We ran PBEsol on substitutional Zn on the Fe site in D019 SnFe3 (1/18 substitution) and found that its near-Fermi-level density of states (DOS, window half-width ≈ 0.4 eV) is 0.793 states/eV per atom, its degree of spin polarisation around EF is -27.18 %, its net spin magnetic moment per cell is 37.29 μ_B and its maximum site-projected spin moment is 2.314 μ_B. We ran HSE06 on substitutional Pt on the Au site (5-fold site) in AlGaAu2Ba [No. 67] (1/12 substitution) and found that its near-Fermi-level density of states (DOS, window half-width ≈ 0.4 eV) is 0.470 states/eV per atom.